Mg5Si3 in I4/mcm, Ag substituting for Mg (5-fold site), 1 in 40 by HISS -> DOS within ~0.4 eV of E_F 0.263 states/eV per atom
lanthanum platinum copper silicide (La₂Pt₄CuSi₃) in C222, arsenic incorporated on the silicon sublattice (5-fold site), substitution level 1/9 by N12 -> DOS within ~0.4 eV of E_F 0.533 states/eV per atom
MgIrCuAl intermetallic in F-43m by DFT (PBEsol) (remark: doubtful: the k-mesh, or the interpolation on it, may be too coarse) -> DOS within ~0.4 eV of E_F 0.372 states/eV per atom
HfZr₃SeTe₇ in Pm, neutral tellurium monovacancy (site 2 of 7), periodic cell with 24 atoms by rVV10 -> DOS within ~0.4 eV of E_F 0.521 states/eV per atom
hafnium cobalt nickel silicide (Hf₃Co₂Ni₂Si₅) in Pmm2, neutral hydrogen interstitial defect, periodic cell with 24 atoms by DFT (r2SCAN) -> DOS within ~0.4 eV of E_F 0.442 states/eV per atom
rhodium platinum telluride (Rh₃PtTe₈) in C2/m, neutral rhodium antisite on the tellurium site (site 1 of 3), periodic cell with 36 atoms by DFT (r2SCAN) -> DOS within ~0.4 eV of E_F 0.537 states/eV per atom
Nb₄Co₃ intermetallic in P6/mmm by SOGGA -> DOS within ~0.4 eV of E_F 1.072 states/eV per atom
calcium platinum phosphide (CaPtP) in P-6m2 by rev-vdW-DF2 -> DOS within ~0.4 eV of E_F 0.424 states/eV per atom